When K3AuSe2 (R-3c) is calculated with r2SCAN+rVV10, the bulk modulus B is 21 GPa.
We ran r2SCAN+rVV10 on Ga₂TeSe₂ (I4₁md, No. 109) and found that its bulk modulus B is 28 GPa.